{"compound": "UCI", "space_group": "#12", "system": "non-spin-polarized", "method": "r2SCAN+rVV10", "computed band gap E_g [eV]": 0.00}
{"compound": "K2CoCl2F4", "space_group": "#12", "method": "r2SCAN+U", "computed band gap E_g [eV]": 1.59}
{"compound": "NaLiTe", "space_group": "#216", "method": "HSE06", "computed band gap E_g [eV]": 3.07}
{"compound": "CuBP2Se6", "space_group": "#1", "method": "r2SCAN+rVV10", "computed band gap E_g [eV]": 1.09}
{"compound": "Y3CuSnS7", "space_group": "#173", "method": "r2SCANh", "computed band gap E_g [eV]": 2.53}
{"compound": "Ag2CuO2", "space_group": "Immm", "method": "HSE06", "computed band gap E_g [eV]": 0.63}
{"compound": "InAl4As5", "space_group": "#5", "method": "r2SCAN+rVV10", "computed band gap E_g [eV]": 1.71}
{"compound": "CsHgCl3", "space_group": "#123", "method": "HSE06", "computed band gap E_g [eV]": 2.91}